Simulation summary

ScRhSi (Pnma)
functional: r2SCAN
square root of the a-axis mean-square displacement of Si at 298 K: 0.070 Å
rms vibrational amplitude of Si in the b direction at 298 K: 0.065 Å
rms displacement of Si along c at 298 K: 0.078 Å

Gd3CdAlS7 (P6_3)
functional: r2SCAN
rms displacement of Gd along c at 298 K: 0.094 Å
root-mean-square displacement of gadolinium perpendicular to the c axis at 298 K: 0.096 Å
rms displacement of Cd along c at 298 K: 0.090 Å
root-mean-square displacement of cadmium perpendicular to the c axis at 298 K: 0.103 Å
rms displacement of Al along c at 298 K: 0.078 Å
root-mean-square displacement of aluminum perpendicular to the c axis at 298 K: 0.095 Å

Na5SnP3 (P2_1/c)
functional: r2SCAN
square root of the a-axis mean-square displacement of Na at 298 K: 0.148 Å
rms vibrational amplitude of Na in the b direction at 298 K: 0.158 Å
rms displacement of Na along c at 298 K: 0.159 Å
square root of the a-axis mean-square displacement of Sn at 298 K: 0.098 Å
rms vibrational amplitude of Sn in the b direction at 298 K: 0.102 Å
rms displacement of Sn along c at 298 K: 0.099 Å

PtSi2 (Pnnm)
functional: r2SCAN
square root of the a-axis mean-square displacement of Pt at 298 K: 0.067 Å
rms vibrational amplitude of Pt in the b direction at 298 K: 0.063 Å
rms displacement of Pt along c at 298 K: 0.061 Å
square root of the a-axis mean-square displacement of Si at 298 K: 0.067 Å
rms vibrational amplitude of Si in the b direction at 298 K: 0.072 Å
rms displacement of Si along c at 298 K: 0.085 Å

Na3Ca3AlSb4 (P6_3mc)
functional: r²SCAN+rVV10
rms displacement of Na along c at 298 K: 0.211 Å
root-mean-square displacement of sodium perpendicular to the c axis at 298 K: 0.160 Å
rms displacement of Ca along c at 298 K: 0.114 Å
root-mean-square displacement of calcium perpendicular to the c axis at 298 K: 0.128 Å
rms displacement of Al along c at 298 K: 0.118 Å
root-mean-square displacement of aluminum perpendicular to the c axis at 298 K: 0.103 Å

La4N2S3 (C2/m)
functional: r²SCAN+rVV10
square root of the a-axis mean-square displacement of La at 298 K: 0.082 Å
rms vibrational amplitude of La in the b direction at 298 K: 0.075 Å
rms displacement of La along c at 298 K: 0.078 Å
square root of the a-axis mean-square displacement of N at 298 K: 0.096 Å
rms vibrational amplitude of N in the b direction at 298 K: 0.087 Å
rms displacement of N along c at 298 K: 0.090 Å

CaNiSi2O6 (C2/c)
functional: r²SCAN+U
square root of the a-axis mean-square displacement of Si at 298 K: 0.059 Å
rms vibrational amplitude of Si in the b direction at 298 K: 0.064 Å
rms displacement of Si along c at 298 K: 0.060 Å
square root of the a-axis mean-square displacement of O at 298 K: 0.078 Å
rms vibrational amplitude of O in the b direction at 298 K: 0.081 Å
rms displacement of O along c at 298 K: 0.076 Å

Ba2Cu2AlF12 (P-1)
functional: r2SCAN
square root of the a-axis mean-square displacement of Al at 298 K: 0.077 Å
rms vibrational amplitude of Al in the b direction at 298 K: 0.081 Å
rms displacement of Al along c at 298 K: 0.085 Å
square root of the a-axis mean-square displacement of F at 298 K: 0.112 Å
rms vibrational amplitude of F in the b direction at 298 K: 0.108 Å
rms displacement of F along c at 298 K: 0.108 Å